Calculated properties

formula & symmetry & case & method & remark & result \\
\hline
Mg3TiNi2 & Fd-3m & (111) surface & RPBE & - & Ead of O using RPBE -2.48 eV \\
CaIrSn(101) surface & Pnma, No. 62 & - & RPBE & - & Ead of O using RPBE -0.49 eV; Ead of C using RPBE 1.51 eV; RPBE adsorption energy difference E_ads(C) − E_ads(O) 2.00 eV \\
Tb4Pt3Zn(001) surface & Pmm2, No. 25 & - & RPBE & - & Ead of O using RPBE -1.91 eV; CO adsorption energy (RPBE) -1.21 eV; DFT-RPBE adsorption energy of atomic oxygen minus that of CO -0.698 eV \\
Zr2Ta3Ge4 & P21/c & (100) surface & RPBE & - & Ead of O using RPBE -1.62 eV \\
mu-Ta7Ni6(0001) surface & - & - & RPBE & - & Ead of O using RPBE -2.166 eV \\
SmGaSb2(131) surface & C2221, No. 20 & - & RPBE & - & Ead of O using RPBE -0.56 eV; CO adsorption energy (RPBE) -0.49 eV; DFT-RPBE adsorption energy of atomic oxygen minus that of CO -0.07 eV \\
PdZnIn(101) surface & Pnma, No. 62 & - & RPBE & relaxed again to a volume 10% larger than its try's & Ead of O using RPBE 0.89 eV \\
Hf2Ta2Rh(001) surface & I4/mmm, No. 139 & - & RPBE & - & Ead of O using RPBE -2.398 eV \\
Mn3Cu3Ga2(11-20) surface & R3m, No. 160 & slab: large & RPBE & - & Ead of O using RPBE -0.74 eV \\
NaYIrO4(001) surface & Amm2, No. 38 & - & RPBE & - & Ead of O using RPBE 2.904 eV; OOH adsorption energy (RPBE) 2.73 eV; DFT-RPBE adsorption energy of atomic oxygen minus that of OOH 0.17 eV \\
AlGeSb & P-3m1, No. 164 & - & RPBE & −0.24 eV on another face & Ead of O using RPBE -1.55 eV \\
La2MgSi2 & P4/mbm & (110) surface & RPBE & - & Ead of O using RPBE -2.49 eV; CO adsorption energy (RPBE) -1.27 eV; DFT-RPBE adsorption energy of atomic oxygen minus that of CO -1.22 eV \\
Fe7Co(110) surface & Im-3m, No. 229 & - & RPBE & - & Ead of O using RPBE -0.667 eV \\
Co9Si4B2(001) surface & I-42m, No. 121 & - & RPBE & - & Ead of O using RPBE -0.162 eV \\
ZrNb(001) surface & P4/nmm, No. 129 & slab: large & RPBE & - & Ead of O using RPBE -2.45 eV \\
Pd4Cu3Ge(100) surface & I4/mmm, No. 139 & - & RPBE & - & Ead of O using RPBE 1.15 eV; CO adsorption energy (RPBE) -0.97 eV; DFT-RPBE adsorption energy of atomic oxygen minus that of CO 2.12 eV \\
Pt4Zn3Al(114) surface & I4/mmm, No. 139 & - & RPBE & - & Ead of O using RPBE 0.35 eV \\
WRh3(0001) surface & P63/mmc, No. 194 & - & RPBE & - & Ead of O using RPBE -0.80 eV \\
CaIrO3(010) surface & Pnma, No. 62 & - & RPBE & - & Ead of O using RPBE 1.99 eV \\
ε-Cu3Sn(001) surface & Pmmn, No. 59 & - & RPBE & - & Ead of O using RPBE 1.19 eV; CO adsorption energy (RPBE) -0.36 eV; DFT-RPBE adsorption energy of atomic oxygen minus that of CO 1.55 eV \\
Fe2Co13(-113) surface & P-1, No. 2 & - & RPBE & - & Ead of O using RPBE -0.334 eV \\
CaAg10Al2 & C2/m & slab: large & RPBE & - & Ead of O using RPBE -0.311 eV; OOH adsorption energy (RPBE) 2.42 eV; DFT-RPBE adsorption energy of atomic oxygen minus that of OOH -2.73 eV \\
MnP-type MoAs & Pnma & (101) surface & RPBE & - & Ead of O using RPBE -0.36 eV; Ead of C using RPBE 2.62 eV; RPBE adsorption energy difference E_ads(C) − E_ads(O) 2.98 eV \\
Pd3Se8 & R-3 & (10-11) surface & RPBE & - & Ead of O using RPBE 1.89 eV; CO adsorption energy (RPBE) -0.03 eV; DFT-RPBE adsorption energy of atomic oxygen minus that of CO 1.927 eV \\
Sr2Pd & Pnma & (101) surface, slab: large & RPBE & relaxed again to a c axis 13% longer than its try's & Ead of O using RPBE -2.19 eV \\
HfNbC2 & R-3m & (10-14) surface & RPBE & - & Ead of O using RPBE 0.237 eV \\
SrRh4As12(100) surface & Im-3, No. 204 & - & RPBE & - & Ead of O using RPBE 0.23 eV; CO adsorption energy (RPBE) -0.91 eV; DFT-RPBE adsorption energy of atomic oxygen minus that of CO 1.13 eV \\
Ti6InBi(001) surface & Amm2, No. 38 & - & RPBE & - & Ead of O using RPBE -3.25 eV; CO adsorption energy (RPBE) -2.92 eV; DFT-RPBE adsorption energy of atomic oxygen minus that of CO -0.34 eV \\
Ta4MoC4 & I4/m & (001) surface & RPBE & - & Ead of O using RPBE -0.875 eV \\
Pu2Ni2In(201) surface & P4/mbm, No. 127 & - & RPBE & - & Ead of O using RPBE -1.638 eV; OOH adsorption energy (RPBE) 2.40 eV; DFT-RPBE adsorption energy of atomic oxygen minus that of OOH -4.04 eV \\
Ti4MoC5(10-110) surface & R-3m, No. 166 & - & RPBE & - & Ead of O using RPBE 0.245 eV \\
Ti2NbMo2 & R-3m & (11-20) surface & RPBE & - & Ead of O using RPBE -2.72 eV; Ead of C using RPBE 0.56 eV; RPBE adsorption energy difference E_ads(C) − E_ads(O) 3.28 eV \\